Simulation summary

Hf₃AlN in No. 63
functional: rev-vdW-DF2
D(E) averaged from about 0.4 eV below to about 0.4 eV above EF: 0.494 states/eV per atom

RbTl₂TaSe₄ in No. 121
functional: RS-DDH
theoretical band-gap energy: 3.2 eV